Simulation summary

orthorhombic triiron boride by DFT (r2SCAN) (remark: without LO-TO splitting) -> highest zone-center phonon frequency 621 cm-1
tetragonal Y2VO4(AsO4) in I-4m2 by DFT (r2SCAN) (remark: signs depend on the cell's orientation) -> piezoelectric stress coefficient (e15) -0.15 C/m², piezoelectric stress coefficient (e31) 0.11 C/m²
orthorhombic magnesium silicide in Pnma by DFT (r2SCAN) -> compliances at 0 K (S11) 10.2 1/TPa, compliances at 0 K (S22) 9.58 1/TPa, compliances at 0 K (S33) 8.39 1/TPa, compliances at 0 K (S12) -1.88 1/TPa, compliances at 0 K (S13) -1.50 1/TPa, compliances at 0 K (S23) -2.06 1/TPa
orthorhombic MgNb2S4 in Pnnm, at 300 kelvin by DFT (r2SCAN) -> lattice thermal conductivity (a) 18 W/(m K), lattice thermal conductivity (b) 4.7 W/(m K), lattice thermal conductivity (c) 21 W/(m K)
monoclinic Bi3MoO7 in C2 by r2SCAN+U and HSE06 (remark: has imaginary modes) -> electronic permittivity 6.30, refractive index 2.51, birefringence 0.155, reflectance below the gap 0.185, electronic polarisability 24.9 Å³ per formula unit, highest polar longitudinal frequency 802 cm-1
monoclinic MnFeSi2O6 in C2/c, at 600 kelvin by r2SCAN+U -> lattice thermal conductivity within one 100 nm grain (a) 1.8 W/(m K), lattice thermal conductivity within one 100 nm grain (b) 1.7 W/(m K), lattice thermal conductivity within one 100 nm grain (c) 3.8 W/(m K)
CdBeTe2 in Pmc21 by hybrid DFT (HSE06) -> electronic permittivity 6.99, refractive index 2.64, birefringence 0.068, reflectance below the gap 0.204, electronic polarisability 17.8 Å³ per formula unit
monoclinic niobium oxytriiodide in C2 by r2SCAN and r2SCAN+rVV10 -> largest Pockels coefficient 24.1 pm/V, largest n3r 363 pm/V, largest n3r over the permittivity along the field 33.1 pm/V
kesterite Ag2ZnGeS4 in I-4, electrons by r2SCAN + spin-orbit coupling -> highest power factor over relaxation time (with a coefficient of at least 100 microvolt per K, 900 K) 8.4 ×10¹⁰ W/(m K² s)
orthorhombic SrWON2 in Pca2_1 by DFT (r2SCAN) -> largest longitudinal e 4.11 C/m², largest longitudinal d 49.6 pC/N, largest shear d 44.5 pC/N, size of hydrostatic d 30.3 pC/N, largest longitudinal g 124 mV m/N, largest thickness coupling k2 39.4 %
chalcopyrite cadmium germanium phosphide by DFT (r2SCAN) (remark: without LO-TO splitting) -> highest zone-center phonon frequency 383 cm-1
trigonal InGaWO6 in P-31c, at 600 kelvin by DFT (r2SCAN) -> lattice thermal conductivity within one 100 nm grain (a) 2.8 W/(m K), lattice thermal conductivity within one 100 nm grain (b) 2.8 W/(m K), lattice thermal conductivity within one 100 nm grain (c) 2.3 W/(m K)